Computed values

DFT-r2SCAN gives Ga3Sc2Ca (P4/mmm, tetragonal) a formation energy of -0.58 eV per atom.
r2SCAN+U+rVV10 gives NiOHF (R3m, rhombohedral) a density of states effective mass for electrons of 1.3 m₀, a Nc at room temperature of 3.7e+19 cm^-3, a separation between the lowest conduction band and the next one of the same spin of 0.51 eV, an effective hole mass of 2.9 m₀, a hole DOS mass mdh of 6.7 m₀ and an effective density of states for holes at room temperature of 4.3e+20 cm^-3.
DFT-r2SCAN gives FePd3Cu2 (Cmmm) an intraband plasma frequency of 4.68 eV, an rms electron group velocity at EF of 4.88 ×10⁵ m/s, an electrical resistivity times electron MFP of 16.6 ×10⁻¹⁶ Ω m², a smallest intraband plasma frequency of 4.43 eV, a Drude plasma energy (maximum over directions) of 4.86 eV and an electrical resistivity times electron mean free path (ρ·λ) for transport along the best axis of 14.7 ×10⁻¹⁶ Ω m².
DFT-r2SCAN predicts that La2ZrPd9 (P4/mmm) has a rigidity modulus of 57.0 GPa, a Young's modulus of 150 GPa, a Poisson's ratio (μ) of 0.31, a mass density of 10.4 g/cc, a K of 135 GPa and a universal elastic anisotropy (AU) of 0.04.
DFT-r2SCAN predicts that Pt3VLa2Ge4 (P-4m2, tetragonal) has a volume dependence of the magnetic moment, ∂ln m/∂ln V of 0.93 and a K of 127 GPa.
r2SCAN+rVV10 shifted to the HSE06 gap predicts that ScBa2Cl7 (P2_1/c, monoclinic) has a refractive index in the long-wavelength limit of 1.79, an ε∞ of 3.22, a 589 nm refractive index of 1.83, a static electronic birefringence of 0.024, an optical birefringence at 589 nm of 0.025 and an Abbe no. of 38.
r2SCAN+U+rVV10 shifted to the HSE06 gap gives Mo2WO8 (C2/m, monoclinic) a refractive index in the long-wavelength limit of 3.39, an ε∞ of 11.5, a 589 nm refractive index of 1.41, a static electronic birefringence of 0.895, an optical birefringence at 589 nm of 1.291 and a lowest photon energy with direct absorption coefficient α_dir ≥ 1 μm⁻¹ of 0.60 eV.
DFT-r2SCAN predicts that Y5Pt2O12 (C2/m) has an avg. Bader charge (Y) of 2.25 e, an avg. Bader charge (Pt) of 1.72 e and an avg. Bader charge (O) of -1.22 e.
r2SCAN+U gives BaFe2P2O8 (P1, triclinic) a magnetic moment per atom of 0.00 μ_B/atom.
DFT-r2SCAN gives BeBaS2 (Ama2, orthorhombic) a calculated minimum vertical gap between the valence and conduction bands of 3.35 eV.
DFT-r2SCAN predicts that Ag2Zr3 (I4/mmm, tetragonal) has an electron occupation of the 4d subshell per zirconium atom of 3.1, an occupied Zr 4d band centre relative to EF of -1.39 eV, an electron occupation of the 4d subshell per silver atom of 9.7 and an occupied Ag 4d band centre relative to EF of -5.36 eV.
Experiment gives As2Se3 (amorphous) an optical gap of 1.8 eV (bulk glass). Experiment gives As2Se3 (phase not stated) a smallest direct gap of 2.0 eV (single crystal, 300 K, optical absorption). DFT-HSE06 gives As2Se3 (R-3m, rhombohedral) a calculated minimum vertical gap between the valence and conduction bands of 0.81 eV and a calculated band gap in the presence of spin-orbit coupling of 0.75 eV.
DFT-r2SCAN gives Au2PdLa2 (C2/m, monoclinic) (remark: metallic, and in good metals electrons carry most of the heat) a B/G ratio of 3.48, a longitudinal sound velocity vL of 2.92 km s⁻¹, a S-wave velocity VS of 1.33 km s⁻¹, an average speed of sound of 1.50 km s⁻¹, a characteristic Debye temperature Θ of 153 K and an amorphous limit of the lattice thermal conductivity of 0.36 W/(m·K).
DFT-r2SCAN gives GaZnPr (P6_3/mmc, hexagonal) a wavelength of the dip in reflectivity of 460 nm and a R at the reflectance dip of 36 %.
r2SCAN+rVV10 predicts that CuAu2AlTe4 (I-42m) has a formation energy of -0.15 eV per atom.
DFT-r2SCAN predicts that YMg6Ag6 (Immm) has a formation energy of -0.17 eV per atom.
r2SCAN+rVV10 predicts that SnBi (Imm2) has an ε′(633 nm) of -31 and an optical dielectric constant (imaginary part, 633 nm) of 15.
r2SCAN+U+rVV10 shifted to the HSE06 gap predicts that SnMnKCl5 (C2/c, monoclinic) has a n (λ = 589 nm, E nearly ⊥ bc) of 1.87, a refractive index along the b axis at 589 nm of 1.89 and a 589 nm refractive index for polarization 4° off the c-axis of 1.90.
DFT-r2SCAN gives TiMoSn4 (I4/mcm) a distance between the nearest titanium and molybdenum atoms of 2.79 Å and a distance between the nearest molybdenum and tin atoms of 2.88 Å.
r2SCAN+rVV10 shifted to the HSE06 gap predicts that OsBr3Cl2 (P-1, triclinic) has a calculated offset of the absorption onset above the band gap of 0.10 eV, a lowest photon energy with direct absorption coefficient α_dir ≥ 10 μm⁻¹ of 1.84 eV, an optical absorption coefficient for vertical transitions at a wavelength of 589 nm of 32 per μm and an ideal PCE at 0.5 μm absorber thickness (direct transitions only) of 29.2 %.
r2SCAN+rVV10 predicts that HfGaKCl6 (P-31c, trigonal) has a cell volume per atom of 29.2 A^3/atom.
DFT-r2SCAN predicts that Ga4Pt4Sr3 (I-43m, cubic) has a Fermi-level DOS including spin-orbit effects of 0.31 per eV per atom.
DFT-r2SCAN gives GaY3OS (P2_1/m, monoclinic) a mean Bader atomic volume of yttrium of 17.6 Å3, a mean Bader atomic volume of gallium of 41.9 Å3, a mean Bader atomic volume of oxygen of 13.7 Å3 and a mean Bader atomic volume of sulfur of 29.3 Å3.
DFT-r2SCAN gives RbRh(PO4)2 (C2/m) a cell volume per atom of 14.3 A^3/atom.
DFT-r2SCAN gives Al2Cu2Ni2VHf (P-4m2, tetragonal) a magnitude of e²qQ/h at the V site of 1.75 MHz, a position of the highest-frequency peak in the vanadium NQR spectrum of 0.375 MHz, a Vzz(Ni) of 0.86 ×10²¹ V/m², a ηQ(Ni) of 0.63, a magnitude of e²qQ/h at the Ni site of 3.36 MHz and a position of the highest-frequency peak in the nickel NQR spectrum of 1.79 MHz.
DFT-r2SCAN gives Fe6ScSi6 (P6/mmm, hexagonal) an intraband plasma frequency of 2.06 eV, an rms electron group velocity at EF of 2.37 ×10⁵ m/s, an electrical resistivity times electron MFP of 29.4 ×10⁻¹⁶ Ω m², a smallest intraband plasma frequency of 1.71 eV, a Drude plasma energy (maximum over directions) of 2.22 eV and an electrical resistivity times electron mean free path (ρ·λ) for transport along the best axis of 26.6 ×10⁻¹⁶ Ω m².
DFT-r2SCAN gives GaIrNi3 (P2_1/c, monoclinic) a Vzz(Ga) of 4.18 ×10²¹ V/m², a ηQ(Ga) of 0.66, a magnitude of e²qQ/h at the Ga site of 17.3 MHz and a position of the highest-frequency peak in the gallium NQR spectrum of 9.25 MHz.
r2SCAN+rVV10 gives LiRbGeBr4 (P2_1/m, monoclinic) an average electron effective mass of 0.57 m₀.
DFT-r2SCAN gives BaSr2F6 (I4/mmm) an electron occupation of the 5p subshell per barium atom of 5.9, a centroid of the occupied Ba 5p PDOS (E_VBM = 0) of -8.04 eV, an electron occupation of the 2p subshell per fluorine atom of 5.8 and a centroid of the occupied F 2p PDOS (E_VBM = 0) of -0.79 eV.
DFT-r2SCAN predicts that ZnPd7As2 (I4/mmm, tetragonal) has a distance between the nearest palladium and arsenic atoms of 2.47 Å, a shortest Pd–Pd distance of 2.76 Å and a distance between the nearest palladium and zinc atoms of 2.76 Å.
DFT-r2SCAN gives La2P3N7 (C2/c, monoclinic) a stiffness coefficient c46 of -10.7 GPa.
DFT-r2SCAN predicts that Cs2LiRhH6 (P-3m1) has a calculated minimum vertical gap between the valence and conduction bands of 3.51 eV.